DFT results

Crystal, System, Theory, Remark, Result
gas-phase reaction SiH3Cl + HF → SiH2FCl + H2, -, ωB97M(2)//PBE0-D3(BJ), -, enthalpy of reaction at 298 K -124.7 kJ/mol
gas-phase reaction SiCl3OCH(CH2N(CH3)2)(CH3) → SiCl3OC(CH2)(CH3) + HN(CH3)2, -, rev-vdW-DF2//PBE0-D3(BJ), not checked against measurements, enthalpy of reaction at 298 K 75.6 kJ/mol
silylation channel of the gas-phase AlCl3 + Si2H6 reaction leading to Al(SiH3)Cl2 + SiH3Cl, -, CCSD(T)//ωB97X-D3(BJ), not checked against measurements, ΔH_rxn at 298 K 54.1 kJ/mol
gas-phase reaction Si(vinyl)(OMe)3 → SiH(OMe)3 + C2H2, -, ωB97M-V//PBE0-D3(BJ), not checked against measurements, enthalpy of reaction at 298 K 188.7 kJ/mol; reaction free energy at 298 K and 1 bar 143 kJ/mol; reaction free energy at 500 K and 1 bar 112 kJ/mol; reaction free energy at 700 K and 1 bar 80 kJ/mol
silylation channel of the gas-phase ZrF4 + SiH4 reaction leading to Zr(SiH3)F3 + HF, -, PW6B95-D3(BJ)//ωB97X-D3(BJ), not checked against measurements, ΔH_rxn at 298 K 220.9 kJ/mol
gas-phase reaction Co(MeCp)2 + HF → Co(MeCp)F + MeCpH, -, ωB97M-V//PBE0-D3(BJ), "not checked against measurements; unsure, as CCSD(T) disagrees; a ground state's spin is unsure", enthalpy of reaction at 298 K 53.5 kJ/mol; reaction free energy at 298 K and 1 bar 32 kJ/mol; reaction free energy at 500 K and 1 bar 19 kJ/mol; reaction free energy at 700 K and 1 bar 7 kJ/mol
gas-phase abstraction Ru(EtCp)(dmpd) + CH3 → Ru(cyclo[C(CHCH3)CHCHCHCH])(dmpd) + CH4, "dmpd: 2,4-dimethylpentadienyl", PW6B95-D3(BJ)//ωB97X-D3(BJ), the same calculation in ωB97M-V missed its lab check on transition metals' reaction enthalpies, ΔH_rxn at 298 K -71.5 kJ/mol
gas-phase reaction CH3C(CH3)2CH3 → CH3C(CH3)CH3 + CH3, -, PBE0-D3(BJ), -, enthalpy of reaction at 298 K 345.6 kJ/mol; entropy of reaction at 298 K and 1 bar 203 J/(mol K)